LAK on r2SCAN geometries gives an O atom (neighbours Ga at 1.79 Å (which has 4 O), Zn at 1.97 Å (4 O), In at 2.06 Å (5 O); 2.7 Å from the defect) at an O vacancy (charge +2; the missing O was bonded to 2 Ga and 1 Zn; nearest metals Zn at 2.6 Å, Ga at 2.9 Å, Ga at 3.0 Å, Zn at 3.1 Å and Zn at 3.2 Å) in amorphous In-Ga-Zn oxide (In:Ga:Zn = 1:1:2) (remark: such values missed their lab check; a learned potential made the glass; includes a lasting rearrangement of the glass) an electric quadrupole coupling constant C_Q of the O-17 nucleus of 4.27 MHz and an electric-field-gradient (EFG) asymmetry η of 0.23.

HSE06 hybrid DFT gives a three-Ga-backed N dangling-bond trap near SiO2 on polar-face Al0.25Ga0.75N (1.0 Å into the Al0.25Ga0.75N from interface 2, the N face, (000-1), of Al0.25Ga0.75N against SiO2, total charge 0, reaction: N-H + H′2 → N-H′ + HH′) (remark: one path at one site in one model; not checked against measurements) an initial-state energy relative to the isolated neutral passivated site and gas-phase H2 of 0.01 eV, a relative energy of the transition structure (zero: neutral passivated defect alone + gaseous H2) of 3.47 eV and a ΔE of the final state (reference: passivated site alone at q = 0 and free H2) of 0.01 eV.